Computed values

At the rev-vdW-DF2 level, MoCl5(ads) → MoCl4(ads) + Cl(ads) on Mo(321) at a CO precoverage of 7.2 nm⁻² (1.11 nm² surface supercell) (remark: this method missed its lab check on clean surfaces' barriers; the layer rearranges into a higher form than its reference, and a lower one may exist; any barrier to entering the layer is left out) shows an apparent activation energy relative to the gas-phase reactant of -4.25 eV.